DFT results

r2SCAN gives SrLaPt4 (F-43m) a theoretical band-gap energy of 0.0 eV. r2SCAN+rVV10 predicts that LiSn(NH2)3 (P21/c, #14) has an electron effective mass m* of 0.87 m_e. r2SCAN gives Li3Pu2HfSe6 (C2/m, #12) a volume magnetization μ0M of 0.46 T and a spin polarization at the Fermi level of 100 %. r2SCAN predicts that Nb3CrB7 (Cmcm, #63) has a magnetic moment at the Cr site of 1.08 Bohr magnetons.